* surface reaction Pt(CH₂CHCH₂)₂* → Pt(CH₂CHCH₂)(CH₂CHCH)* + H* over PtSi(011), Si-terminated, axes b < a < c, with a preadsorbed I density of 5.7 per nm², 1.58 nm² cell: harmonic transition-state theory on optB88-vdW//rev-vdW-DF2 (remark: the same calculation in rev-vdW-DF2 missed its lab check on clean surfaces' barriers; the surface itself rearranges; the layer rearranges into a higher form than its reference, and a lower one may exist; an adsorbed state may be short-lived; only an estimate, as no saddle converged; may be too fast, as any rise to the separated fragments isn't counted) log10 of the forward rate constant in s⁻¹ (200 °C) 2.7, log10 of the forward rate constant in s⁻¹ (300 °C) 4.5, log10 of the forward rate constant in s⁻¹ (400 °C) 5.8
* B2 Ti1 (P6/mmm), Ca impurity, rich limits set by the pure elements or spontaneous vacancies, ignoring other compounds: optB86b-vdW on r2SCAN geometries (remark: the same calculation in r2SCAN missed its lab check; may not be converged with the cell's size; this route is in doubt) equilibrium activation energy of diffusion by Ti vacancies, from its most stable site (Ti-rich) 11.26 eV, equilibrium activation energy of diffusion by Ti vacancies, from its most stable site (B-rich) 7.97 eV
* freestanding ZrO₂ membrane with (100) faces and 8 cation layers, derived from the tetragonal P42/nmc polymorph, indexed on a 3.6 × 3.6 × 5.2 Å cell, with 1 NH3 taken up on each face per 37 Å² cell: LDA on r2SCAN+rVV10 geometries (remark: not checked against measurements; it may have no barrier to the lower form; sensitive to the arrangement of H; only metastable) magnitude of the difference between its faces' vacuum levels 0.01 eV
* baddeleyite-type HfO₂, Ca–W complex (Ca_Hf–W_Hf), in its lowest form at each charge: DD-r2SCAN (remark: not checked against measurements) lowest principal value of the elastic dipole (positive if it expands the crystal) (charge 0) -0.7 eV, middle principal value of the elastic dipole (positive if it expands the crystal) (charge 0) 2.9 eV, highest principal value of the elastic dipole (positive if it expands the crystal) (charge 0) 4.2 eV
* the reaction CH3CH2OH* → CH3CHOH* + H* on Ru(0001) precovered with 11.8 F per nm², 1.02 nm² cell: RPBE//rev-vdW-DF2 (remark: not checked against measurements; includes a transfer of charge that depends on the cell, and is probably overstated) reaction energy (each species adsorbed separately) -0.02 eV
* clean CaO(100), ligand transfer O* + CCl4 → O-CCl3* + Cl*, which hands Cl to a top Ca atom (originally bonded to 5 O), 1.37 nm² cell: r2SCAN+rVV10 length of the new Cl-Ca bond in the product 2.84 Å, length of the new C-O bond in the product 1.27 Å
* clean GaN(101̄0) surface, ordered monolayer of the carboxylic acid C9H18O2 (R-COOH → RCOO* + H*, R = octyl, H* on a surface anion): rev-vdW-DF2 (remark: not checked against measurements; a small difference, which magnifies errors) reaction energy per added molecule (on going from 2.43 to 3.04 per nm², negative if favourable) -4.1 eV, reaction energy per added molecule (on going from 3.04 to 4.06 per nm², negative if favourable) -2.6 eV
* Zr(CH₃)Br₃* → ZrBr₃* + CH₃* on aluminum-terminated D0₂₃-phase ZrAl₃(110): r2SCAN+rVV10//rev-vdW-DF2 (remark: the same calculation in rev-vdW-DF2 missed its lab check; the saddle has no imaginary mode on a rigid slab) activation barrier from the adsorbed reactant 0.69 eV
* clean p(2×2)-reconstructed Ge(100) surface with asymmetric (buckled) dimers after uptake of 12.5 S atoms/nm², reaction H2S(g) → S(surface) + H2(g), 1.28 nm² cell: RPA@PBEsol//r2SCAN+rVV10 (remark: r2SCAN+rVV10 missed its lab check on metals; a rebuilt layer, which a real surface needn't reach) mean reaction energy (from zero up to this coverage) -0.67 eV
* tetragonal (P42/nmc) Hf₀.₂₅Zr₀.₇₅O₂:Ga with Ga at a cation-site fraction of 12.5% and compensating V_O at an O-site fraction of 3.12%, stress-free, one quasi-random Zr21Hf7Ga4O62 cell: r2SCAN+rVV10 (remark: the tetragonal cell is distorted, and is tetragonal only on average) mean Born effective charge of Ga 3.29 e, mean Born effective charge of Zr 5.31 e, mean Born effective charge of Hf 5.20 e, mean Born effective charge of O -2.60 e
* alpha-quartz GeO2 (P3121), F on O's site next to Y on Ge's site, charge -1, spin 1/2, about C1 symmetry, nucleus: Ge with 3 O at 1.77 to 1.79 Å, with the most spin: hybrid DFT (HSE06) (remark: this charge is never the stable one) quadrupole coupling eQVzz/h of ⁷³Ge 22.8 MHz, field-gradient asymmetry η 0.81, net spin on the atom (in its Voronoi cell) 0.471 electrons, net s spin on the atom (in its PAW sphere) 0.180 electrons, net p spin on the atom (in its PAW sphere) 0.144 electrons, net d spin on the atom (in its PAW sphere) 0.011 electrons
* (110) RuAl with 9.0 F nm⁻² on its terrace, etch step *RuF4 + *F → RuF5(g) (the Ru is an adatom, and takes F from the terrace), 1.00 nm² cell: rev-vdW-DF2//r2SCAN+rVV10 (remark: not checked against measurements; includes a rearrangement of the surface; its electronic state is in doubt; other bonds change too; r2SCAN+rVV10's magnetism here may be an artefact; the open-shell product is less sure) desorption energy of the gaseous product 5.66 eV
* a-InGaZnO (In:Ga:Zn = 1:1:4), Ga atom (bonded to 4 O; 3.37 Å from the defect) at an O vacancy (charge +2; the missing O was bonded to 1 In, 1 Ga and 2 Zn; nearest metals Zn at 2.1 Å, Zn at 2.3 Å, Ga at 2.3 Å, In at 2.6 Å and Ga at 2.9 Å): DFT (r2SCAN) (remark: not checked against measurements; a learned potential made the glass; without the cell's charged background, about 0.2 eV higher per unit of positive charge; with the core hole its sign may differ) initial-state Ga 1s binding-energy shift (relative to its element's mean in the defect-free film) 0.51 eV, initial-state Ga 1s binding-energy shift (relative to the same atom without the defect) 0.33 eV
* SiH3SiH2SiH2 adsorbed on Si-terminated TaSi2(10-12) precovered with 11.8 Si per nm², 1.53 nm² cell: r2SCAN+rVV10//rev-vdW-DF2 (remark: the same calculation in rev-vdW-DF2 missed its lab check on clean surfaces; an adsorbed state may be short-lived) change in adsorption energy from the clean surface (positive if weaker) 0.57 eV
* pristine rutile SnO₂(110) after substitution of 2 Br for each of 0.8 O/nm², reaction O(surface) + 2 HBr(g) → 2 Br(surface) + H2O(g), 1.29 nm² cell: rev-vdW-DF2//r2SCAN+rVV10 (remark: not checked against measurements; sensitive to the slab's thickness) mean reaction energy (from zero up to this coverage) -2.22 eV
* MoO₂(acac)2 adsorbed on Mo(110) precovered with 4.6 O per nm², 1.75 nm² cell, acac: acetylacetonate: r2SCAN+rVV10//rev-vdW-DF2 (remark: the same calculation in rev-vdW-DF2 missed its lab check on clean surfaces) adsorption energy (negative if bound) -6.15 eV